Zn4OTe2S in P-42m, tetragonal was studied in r2SCAN meta-GGA, where its formation energy from the elements equals -0.73 eV per atom.

P4S5 in P21 was studied in PET-OMAD-S+D3(BJ) (machine-learned potential), where its formation energy from the elements equals -0.23 eV per atom. As measured, P4S5 (P21) has a formation enthalpy of -72.8 kcal/mol (298 K).

MgCoGa in I4mm, tetragonal was studied in DFT (PBEsol), where its formation energy from the elements equals -0.14 eV per atom.

Hf5GeN8 in R-3m, rhombohedral was studied in r2SCAN meta-GGA, where its formation energy from the elements equals -1.45 eV per atom.

Within DFT-LDA, KMg2Cd2P3 in R-3m, rhombohedral is found to have a formation energy from the elements of -0.41 eV per atom.

Na2TaSBr5 in I4mm, tetragonal was studied in DFT (PBEsol), where its formation energy from the elements equals -1.21 eV per atom.

Within PET-MAD-S 1.6 (machine-learned potential), Ir4PdAuZn6 in I4/mmm, tetragonal is found to have a formation energy from the elements of -0.29 eV per atom.

Within MACE-MPA-0 (machine-learned potential), Sc2Pd3In2 in R-3m, rhombohedral is found to have a formation energy from the elements of -0.73 eV per atom.

Hf3NbCN3 in I4mm, tetragonal was studied in HSE06 hybrid DFT (remark: doubtful: it includes the strain energy of another functional's geometry), where its formation energy from the elements equals -1.48 eV per atom.

Cs2KRbAu2P2 in Pm, monoclinic was studied in DFT (PBEsol), where its formation energy from the elements equals -0.45 eV per atom.

Within HSE06 hybrid DFT, Ca2Rh3Co2B4 in Fmmm, orthorhombic is found to have a formation energy from the elements of -0.50 eV per atom.

Within r2SCAN meta-GGA, RbIrS2 in R-3m, rhombohedral is found to have a formation energy from the elements of -0.84 eV per atom.

Within DFT-LDA, barium metatitanate (BaTiO3) in P2_1/m, monoclinic (remark: doubtful: it includes the strain energy of another functional's geometry) is found to have a formation energy from the elements of -3.37 eV per atom. In experiments on BaTiO3 (P4mm), the formation enthalpy is -1659.8 kJ/mol (298 K).

Within SevenNet-0 (machine-learned potential), BaSrTa2N2Se4 in I4mm, tetragonal is found to have a formation energy from the elements of -1.11 eV per atom.

Within optB86b-vdW, Mg2CdO3 in C2/c, monoclinic (remark: doubtful: it includes the strain energy of another functional's geometry) is found to have a formation energy from the elements of -2.31 eV per atom.

Within MACE-MPA-0 (machine-learned potential), NaIBr2 in P6_3/mmc, hexagonal is found to have a formation energy from the elements of -1.00 eV per atom.

Within HSE06 hybrid DFT, L11 PtCu in R-3m is found to have a formation energy from the elements of -0.23 eV per atom.

Sn2S3Se in Imm2, orthorhombic was studied in DFT (PBEsol), where its formation energy from the elements equals -0.42 eV per atom.

La3Y2LuSb3Bi3 in Cm, monoclinic was studied in r²SCAN+rVV10, where its formation energy from the elements equals -1.31 eV per atom.

Cd2HgSe2S in Cm, monoclinic was studied in PET-OMAD-S (machine-learned potential), where its formation energy from the elements equals -0.45 eV per atom.

CaRhCu4 in F-43m, cubic was studied in vdW-DF3-opt2, where its formation energy from the elements equals -0.11 eV per atom.

La6AsP3Se2 in C2, monoclinic was studied in optB88-vdW (remark: doubtful: it includes the strain energy of another functional's geometry), where its formation energy from the elements equals -1.86 eV per atom.

HgRhF6 in R-3, rhombohedral was studied in N12 (remark: doubtful: it includes the strain energy of another functional's geometry), where its formation energy from the elements equals -1.53 eV per atom.

Within RPA@PBEsol, RuSeF in P3m1, trigonal (remark: doubtful: it includes the strain energy of another functional's geometry) is found to have a formation energy from the elements of -0.65 eV per atom.